DFT results

TaCo [P6₃/mmc] was studied in r²SCAN, where its formation energy equals -0.11 eV/atom.